Simulation summary

Crystal & Symmetry & Case & Theory & Remark & Result & measured \\
\hline
Co$_2$Pt$_2$Ni$_3$Al$_7$ & P4/mmm, No. 123 & (001)-plane biaxial strain: +1% & GGA-PBEsol & - & unit cell dimension a 2.880 angstrom; lattice constant c 20.88 angstrom; D$_{calc}$ 8.370 g/cm³; average nearest-neighbor distance 2.496 angstrom; shortest Co nearest-neighbour distance 2.456 angstrom; largest Co–ligand distance in the first coordination shell 2.479 angstrom & - \\
LaVMnP$_2$ & I-4m2, No. 119 & - & GGA-PBEsol & - & formation energy from the elements -1.00 eV per atom & - \\
Ba$_3$IrO$_6$ & Fm-3m, No. 225 & - & HSE & - & calculated energy gap 1.58 eV & - \\
AuSnSb & P-43m, No. 215 & - & r2SCAN+D3(BJ) & doubtful & D(E) averaged from about 0.4 eV below to about 0.4 eV above E$_F$ 0.326 states/eV per atom & - \\
Mn$_3$Fe$_3$Pt$_2$Ni$_2$ & P4mm, No. 99 & - & HSE03 & - & D(E) averaged from about 0.2 eV below to about 0.2 eV above E$_F$ 0.354 states/eV per atom; spin polarization near E$_F$ -34.84 %; highest spin moment of any atom 4.078 μB & - \\
Cs2UCl6 & P-3m1 & - & PBEsol+U & - & net spin moment 0.22 μ_B/atom & - \\
YAu$_4$Ag$_2$ & I4/mmm, No. 139 & (001)-plane biaxial strain: +2% & r²SCAN & - & D(E) averaged from about 0.2 eV below to about 0.2 eV above E$_F$ 0.462 states/eV per atom; strain energy 7.462 meV atom⁻¹; ⟨σ$_∥$⟩ (tension positive) 3.224 GPa & - \\
Hg$_6$Cu & R-3m, No. 166 & - & r²SCAN & doubtful: two programs disagree under PBEsol & average nearest-neighbor distance 2.865 angstrom & - \\
NiPtBi$_2$O$_8$ & P2/m, No. 10 & - & PBEsol+DMFT & - & highest long-lived on-site d-electron moment in the paramagnetic (PM) phase 1.538 μB; largest instantaneous d-electron local moment 1.707 μB & - \\
Y$_3$FeInS$_7$ & P6$_3$, No. 173 & - & r²SCAN & without LO-TO splitting & top zone-centre optical mode 384 cm^-1 & - \\
Mo$_5$CrN$_6$ & C2/m, No. 12 & - & r2SCAN+rVV10 & - & formation energy from the elements -0.42 eV per atom & - \\
LaIrSi & P2$_1$3, No. 198 & P = 2 GPa & HSE & - & calculated energy gap 0.00 eV & LaIrSi (LaIrSi (ZrOS) type, P213) at ambient pressure: band gap = 0 eV (a metal, no gap) \\